Computed values

HSE06 gives a N dopant on an O site neighboring a Hf dopant on a Si site (NO–HfSi) in α-quartz silicon(IV) oxide (minimum-energy configuration at every charge state) (remark: the pair may not be bound; not checked against measurements) a relaxation volume of the defect with charge 0 of 25.9 Å^3.
DD-r2SCAN predicts that interstitial Cu neighboring a Sn dopant on a Hf site ($\mathrm{Cu_{i}}$–$\mathrm{Sn_{Hf}}$) in m-hafnium(IV) oxide (minimum-energy configuration at every charge state) (remark: not checked against measurements) has a charge-state +1 relaxation volume, Fermi level pinned to the valence band edge of 6.4 Å^3, a defect relaxation volume in charge state +1 at E$_{F}$ = E$_{CBM}$ of 7.6 Å^3, a sensitivity of the defect formation energy to biaxial tensile strain in the (001) plane, charge state +1, electron chemical potential at the VBM of -57 meV/% and a strain sensitivity of the charged-state formation energy at the VBM, q = +1, uniaxial tensile stress along [100], signed per unit tensile strain of -9 meV/%.